CoNiSi4 in P4/mmm, no. 123, (101) facet, 9.3-Å-thick slab | DFT (PBE) | surface energy σ 1.3 J m⁻²
Ti4CN3 in R-3m, (11-20) surface, 4.5 Å film | PET-OMAD-S (machine-learned potential) | surface energy σ 3.4 J m⁻²
C2ScTa in R-3m, no. 166, (11-20) facet, 7.9-Å-thick slab | DFT (PBE) (remark: doubtful: it includes the strain energy of another functional's geometry) | surface energy σ 3.2 J m⁻²
TiFe in Pm-3m, (110) surface, 16.5 Å film | EAM (force field) | surface energy σ 1.8 J m⁻²
GaAlN2 in P3m1, (11-20) surface, 4.8 Å film | MACE-MPA-0+D3(BJ) (machine-learned potential) | surface energy σ 2.3 J m⁻²
HfO4Ti in I-4m2, no. 119, (100) facet, 5.8-Å-thick slab | PW91 (remark: doubtful: it includes the strain energy of another functional's geometry) | surface energy σ 0.8 J m⁻²
IrRu in P-3m1, no. 164, (0001) facet, 8.6-Å-thick slab | DFT (PBEsol) | surface energy σ 2.3 J m⁻²
PdSn in Pnma, (100) surface, 6.1 Å film | PET-MAD-S 1.6 (machine-learned potential) | surface energy σ 1.2 J m⁻²
Al3P2As in P3m1, (11-20) surface, 9.8 Å film | DFT (PBEsol) | surface energy σ 0.9 J m⁻²
Fe3Co2Ni in P4/mmm, (110) surface, 8.0 Å film | MACE-MPA-0 (machine-learned potential) | surface energy σ 2.3 J m⁻²
fcc Cu, (110) facet, 7.5-Å-thick slab | WC (remark: doubtful: it includes the strain energy of another functional's geometry) | surface energy σ 1.9 J m⁻²; vs lab value: Cu (Fm-3m): mean surface energy = 1.7 J/m² (approximate, solid-vapour)
In2GaP2Sb in P3m1, (11-20) surface, 6.4 Å film | r2SCAN meta-GGA (remark: doubtful: it includes the strain energy of another functional's geometry) | surface energy σ 0.5 J m⁻²
C2TaTi in R-3m, no. 166, (10-10) facet, 3.6-Å-thick slab | DFT (PBEsol) | surface energy σ 3.3 J m⁻²
FeNiS4 in P2/m, no. 10, (110) facet, 10.8-Å-thick slab | DFT-LDA (remark: doubtful) | surface energy σ 0.7 J m⁻²
CrMo2N4W in P-3m1, no. 164, (11-20) facet, 7.0-Å-thick slab | r2SCAN meta-GGA (remark: doubtful: it includes the strain energy of another functional's geometry) | surface energy σ 2.6 J m⁻²
AsIn2P in I-42d, no. 122, (110) facet, 6.3-Å-thick slab | DFT-LDA (remark: doubtful: it includes the strain energy of another functional's geometry) | surface energy σ 0.8 J m⁻²